Task: estimate the r2SCAN result for ordered Sc<sub>0.4</sub>In<sub>0.4</sub>Ga<sub>0.2</sub>N in Immm (remark: doubtful).
Answer: m<sub>h</sub>* (harmonic average over directions) 0.497 mₑ

Task: estimate the r2SCAN+rVV10 result for a 2D form of ordered Hf<sub>0.4</sub>Zr<sub>0.6</sub>S<sub>1.4</sub>Se<sub>0.6</sub> in Cm (1 monolayer).
Answer: m<sub>h</sub>* (harmonic average over directions) 0.243 mₑ